Calculated properties

With TASK, we obtain for Na₃ScCl₆ (No. 148) (on the lattice of Na3LuCl6) a calculated lowest direct band-gap energy E_dir of 5.347 eV.